Computed values

- bare Au(111), ordered monolayer of the phosphonic acid C18H39O3P (R-PO(OH)2 → RPO3* + H2, R = octadecyl), 3.43 molecules per nm², 1 per cell: r2SCAN+rVV10 on rev-vdW-DF2 geometries (remark: this kind of calculation missed its lab check; such changes were mostly too negative; without the herringbone reconstruction) change in work function on coating 0.15 eV
- tetragonal rutile tin(IV) oxide, Os_Sn, charge +1, spin 3/2, about D2h symmetry, nucleus: O with 1 Os at 1.96 Å and 2 Sn at 2.11 to 2.13 Å, 1.96 Å from the atom with the most spin, mean of 4 alike: PBEsol on HSE06 geometries isotropic ¹⁷O hyperfine coupling a -1.93 MHz, axial ¹⁷O hyperfine coupling b (A∥ = a + 2b) -4.86 MHz, quadrupole coupling eQVzz/h of ¹⁷O 5.80 MHz, net spin on the atom (in its Voronoi cell) 0.153 electrons
- wurtzite GaN (space group P63mc), B on Ga's site next to Mn on Ga's site, charge +2, spin 1, about Cs symmetry, nucleus: Ga with 4 N at 1.93 to 2.02 Å, 3.2 Å from the atom with the most spin, mean of 2 alike: PBEsol on HSE06 geometries quadrupole coupling eQVzz/h of ⁶⁹Ga 23.1 MHz, net spin on the atom (in its Voronoi cell) 0.007 electrons
- O vacancy with added S near the amorphous Al2O3/amorphous InGaZnO4 interface, 2.4 Å into the amorphous InGaZnO4 from interface 1: HSE (remark: one site in one model; a metastable level; the glass itself may hold the carrier; the passivant doesn't stay bonded at the defect; includes a wider rearrangement of the stack; this method missed its lab check) transition level above valence band of amorphous InGaZnO4 (+5/+4) 1.81 eV
- non-crystalline In-Ga oxide of metal composition In:Ga = 3:1, Ga atom (bonded to 4 O; 3.52 Å from the defect) at interstitial H (charge +1; as a hydroxyl; nearest metals In at 2.5 Å, In at 2.7 Å, In at 2.9 Å, In at 3.0 Å and In at 3.1 Å): HSE06 on r2SCAN geometries (remark: such values missed their lab check; a learned potential made the glass) quadrupole coupling C_Q of ⁷¹Ga -25.4 MHz
- hydroxylated β-Ga2O3(010) with 5.8 terminal and 5.8 bridging OH/nm², reaction O-Ga(NMe2)2* + H2O → O-Ga(NMe2)(OH)* + HNMe2 (co-reactant's ligand exchange; following O-H* + Ga(NMe2)3 → O-Ga(NMe2)2* + HNMe2; the grafted Ga is bonded to one O and one OH of the surface), 1.37 nm² cell: r2SCAN+rVV10 (remark: this method missed its lab check on barriers; a higher saddle may lie on the way; the saddle covers only a later part of the step; the saddle covers only part of the step) reverse barrier (from the adsorbed products) 0.52 eV
- α phase of the clean GaAs(001)-c(4×4) surface, reaction CCl4(g) → CCl3* + Cl* (dissociative adsorption; CCl3 goes to the As atom and Cl to the Ga atom) at the two atoms of one dimer (bare Ga and bare As), the dimer is the middle one of its block, 1.28 nm² cell: HSE06-D3(BJ)//r2SCAN+rVV10 (remark: not checked against measurements) adsorption energy before reaction (negative if bound) -0.72 eV, reaction energy (from the separated reactants to the product) -2.07 eV
- free monolayer of h-BN, one impact of a neutral 25 eV F atom, incident along the normal, on a line that passes 0.71 Å from B at the top and 0.73 Å from N at the top, slab at 0 K: RPBE on r2SCAN geometries (remark: not checked against measurements; one trajectory, not a mean) lasting energy change (of the relaxed slab holding the F and whatever left it, at rest, over the untouched slab and the free projectile) -1.64 eV